Calculated properties

ordered MgInBr₂.₅Cl₀.₅ (space group No. 139) was studied in GAM, where its elastic-constant Debye temperature T_D equals 191.5 K. Within GGA-PBEsol, ZnHfCd (space group No. 107) is found to have an elastic-constant Debye temperature T_D of 262.8 K. Within HSE, NiTa₃ (space group No. 123) is found to have an elastic-constant Debye temperature T_D of 250.7 K. Within GGA-PBEsol, AgAlSeS (space group No. 156) is found to have an elastic-constant Debye temperature T_D of 288.2 K. Within GGA-PBEsol, ordered CdIn₀.₅Al₁.₅O₄ (space group No. 166) is found to have an elastic-constant Debye temperature T_D of 504.1 K. Within GGA-PBEsol, K2RbSc3Se6 (space group Cm) is found to have an elastic-constant Debye temperature T_D of 277.8 K. Within GGA-PBEsol, ordered GeS₀.₂Se₀.₄Te₀.₄ (space group No. 8) is found to have an elastic-constant Debye temperature T_D of 271.1 K. BiY₂SbO₈ (space group No. 65) was studied in GGA-PBEsol, where its elastic-constant Debye temperature T_D equals 453.4 K. Within GGA-PBEsol, SrBaSbF (space group No. 129) is found to have an elastic-constant Debye temperature T_D of 168.6 K. NbKRb₂O₄ (space group No. 121) was studied in HSE, where its elastic-constant Debye temperature T_D equals 202.4 K. Within PET-OMAD-S (machine-learned potential), Ca2MgNBi (space group P4/mmm) is found to have an elastic-constant Debye temperature T_D of 372.5 K. Within GGA-PBEsol, PtSr₂H₄ (space group No. 139) is found to have an elastic-constant Debye temperature T_D of 283.1 K.